Calculated properties

formula & symmetry & functional & result & lab value \\
\hline
AgMnO2 & P2/c & DFT-PBEsol & density 6.828 g/cm³; mean distance to the nearest neighbour 2.009 Å; lattice constant a 2.832 Å; lattice constant b 8.995 Å; lattice constant c 4.670 Å; β of the conventional cell 127.2 ° & - \\
Ca$_2$PtGaO$_6$ & R$\bar{3}$ & DFT-r2SCAN & density 6.493 g/cm³; mean distance to the nearest neighbour 2.029 Å; lattice constant a 5.488 Å; lattice constant c 12.97 Å; mean distance from Ca to its 6 nearest neighbours 2.494 Å & - \\
Pb$_4$Se$_2$STe & Pm & DFT-PBEsol & density 6.735 g/cm³; mean distance to the nearest neighbour 2.929 Å; lattice constant a 6.144 Å; lattice constant b 4.694 Å; lattice constant c 9.801 Å; β of the conventional cell 90.17 ° & - \\
FeRhF$_6$ & R$\bar{3}$ & DFT-PBEsol & density 4.572 g/cm³; mean distance to the nearest neighbour 1.945 Å; lattice constant a 5.044 Å; lattice constant c 13.49 Å; mean distance from the Fe site to its 6 nearest neighbours 1.942 Å & - \\
Ta$_2$Al & I4/mmm & DFT-r2SCAN & density 12.44 g/cm³; mean distance to the nearest neighbour 2.827 Å; lattice constant a 3.421 Å; lattice constant c 8.870 Å; mean distance from the Al site to its 10 nearest neighbours 2.862 Å & Ta2Al (P42/mnm): density 12.774 g/cm³ (X-ray) \\
ordered PbGe$_{0.4}$Si$_{0.6}$ & R3m & DFT-r2SCAN & density 7.286 g/cm³; mean distance to the nearest neighbour 2.598 Å; lattice constant a 3.788 Å; lattice constant c 69.62 Å; mean distance from the Pb site to its 4 nearest neighbours 3.323 Å & - \\
MgBePb$_2$As$_4$ & I$\bar{4}$ & DFT-r2SCAN & density 5.937 g/cm³; mean distance to the nearest neighbour 2.432 Å; lattice constant a 5.885 Å; lattice constant c 12.07 Å; mean distance from the Pb site to its 4 nearest neighbours 2.727 Å & - \\
TiTaGe & Pmmn & DFT-PBEsol & density 10.03 g/cm³; mean distance to the nearest neighbour 2.623 Å; lattice constant a 3.458 Å; lattice constant b 4.053 Å; lattice constant c 7.126 Å; mean distance from the Ta site to its 10 nearest neighbours 2.764 Å & - \\
Ba2TlSbO6 & I4/m & DFT-PBEsol & density 7.809 g/cm³; mean distance to the nearest neighbour 2.171 Å; lattice constant a 5.886 Å; lattice constant c 8.553 Å; mean distance from the Sb site to its 6 nearest neighbours 2.002 Å & - \\
NbCoRuSi2 & I-4m2 & DFT-r2SCAN & density 7.447 g/cm³; mean distance to the nearest neighbour 2.399 Å; lattice constant a 3.775 Å; lattice constant c 9.670 Å; mean distance from the Ru site to its 4 nearest neighbours 2.272 Å & - \\
Cd$_2$MgSeTe$_2$ & C2 & DFT-r2SCAN & density 5.791 g/cm³; mean distance to the nearest neighbour 2.765 Å; lattice constant a 7.538 Å; lattice constant b 4.318 Å; lattice constant c 10.30 Å; β of the conventional cell 94.22 ° & - \\
Hf$_2$VMo$_2$ & R$\bar{3}$m & DFT-r2SCAN & density 11.48 g/cm³; mean distance to the nearest neighbour 2.708 Å; lattice constant a 4.644 Å; lattice constant c 13.93 Å; mean distance from the Hf site to its 14 nearest neighbours 3.015 Å & - \\
TiHfWC3 & Imm2 & DFT-r2SCAN & density 11.35 g/cm³; mean distance to the nearest neighbour 2.190 Å; lattice constant a 3.132 Å; lattice constant b 4.430 Å; lattice constant c 9.414 Å; mean distance from the W site to its 6 nearest neighbours 2.204 Å & - \\
GdAuZn$_2$Ga & I$\bar{4}$m2 & DFT-PBEsol & density 10.03 g/cm³; mean distance to the nearest neighbour 2.599 Å; lattice constant a 4.137 Å; lattice constant c 10.73 Å; mean distance from the Gd site to its 16 nearest neighbours 3.272 Å & - \\
YSbO$_2$F$_2$ & P$\bar{4}$m2 & DFT-r2SCAN & density 5.714 g/cm³; mean distance to the nearest neighbour 2.279 Å; lattice constant a 3.848 Å; lattice constant c 5.509 Å; mean distance from the Sb site to its 8 nearest neighbours 2.400 Å & - \\
Na$_2$TiCrS$_4$ & P2/m & DFT-r2SCAN & density 3.107 g/cm³; mean distance to the nearest neighbour 2.554 Å; lattice constant a 6.274 Å; lattice constant b 3.599 Å; lattice constant c 6.813 Å; β of the conventional cell 107.8 ° & - \\
Ir$_3$Zn & P4/mmm & DFT-r2SCAN & density 18.99 g/cm³; mean distance to the nearest neighbour 2.691 Å; lattice constant a 2.733 Å; lattice constant c 7.519 Å; mean distance from the Ir site to its 12 nearest neighbours 2.706 Å & - \\
Zr$_3$VC$_2$N$_2$ & P$\bar{6}$m2 & DFT-r2SCAN & density 6.834 g/cm³; mean distance to the nearest neighbour 2.225 Å; lattice constant a 3.159 Å; lattice constant c 10.59 Å; mean distance from the V site to its 6 nearest neighbours 2.118 Å & - \\
CaZn$_2$H$_3$O$_3$F$_3$ & Cm & DFT-r2SCAN & density 3.509 g/cm³; mean distance to the nearest neighbour 1.444 Å; lattice constant a 5.632 Å; lattice constant b 9.752 Å; lattice constant c 5.182 Å; β of the conventional cell 112.0 ° & - \\
In$_2$PbBi$_2$ & C2/m & DFT-PBEsol & density 9.809 g/cm³; mean distance to the nearest neighbour 3.200 Å; lattice constant a 9.518 Å; lattice constant b 5.585 Å; lattice constant c 11.52 Å; β of the conventional cell 109.0 ° & - \\
Ba$_2$AlBiO$_6$ & Fm$\bar{3}$m & DFT-HSE06 & density 7.582 g/cm³; mean distance to the nearest neighbour 2.151 Å; lattice constant a 8.100 Å; mean distance from the Ba site to its 8 nearest neighbours 2.865 Å & - \\
YAuSSe & Cmm2 & DFT-HSE06 & density 7.222 g/cm³; mean distance to the nearest neighbour 2.660 Å; lattice constant a 8.969 Å; lattice constant b 9.385 Å; lattice constant c 4.337 Å; mean distance from the Au site to its 4 nearest neighbours 2.640 Å & - \\
Nb$_3$Al$_2$ & P4/mbm & DFT-PBEsol & density 6.576 g/cm³; mean distance to the nearest neighbour 2.589 Å; lattice constant a 6.960 Å; lattice constant c 3.469 Å; mean distance from the Al site to its first shell of neighbours 2.481 Å & - \\
MgAu$_2$SnTe$_4$ & I$\bar{4}$ & DFT-r2SCAN & density 6.607 g/cm³; mean distance to the nearest neighbour 2.755 Å; lattice constant a 6.407 Å; lattice constant c 12.82 Å; mean distance from the Au site to its 4 nearest neighbours 2.742 Å & - \\